DFT results

At the r2SCAN+U level, CrMgKF6 (#163) shows an EFG Vzz (F) of 7.17 ×10²¹ V/m² and a η of the EFG at F of 0.50.